Calculated properties

| compound | space group | method | remark | mixing energy relative to Sc<sub>3</sub>RhGaAl<sub>2</sub>Ge<sub>2</sub> and Sc<sub>3</sub>RhGaAl<sub>2</sub>Sn<sub>2</sub> in the Amm2 structure [meV per atom] |
|---|---|---|---|---|
| monoclinic Sc<sub>3</sub>RhGaAl<sub>2</sub>SnGe | No. 6 | LAK | doubtful: it includes the strain energy of another functional's geometry | 9.617 |